Compound, Space group, Case, Method, Remark, Surface energy per unit area [J/m^2]
B2 TmCd, -, "(110) face, 5.2 Å film", DFT-r2SCAN, doubtful, 0.76
plattnerite (lead dioxide), -, "(100) face, 7.5 Å film", DFT-PBEsol, -, 0.83
NaAlSi, "P4/nmm, tetragonal", "(100) face, 6.2 Å film", DFT-r2SCAN, -, 0.77
LaZn₂GaGe, "Imm2, orthorhombic", "(010) face, 8.6 Å film", BLYP, doubtful: it includes the strain energy of another functional's geometry, 0.57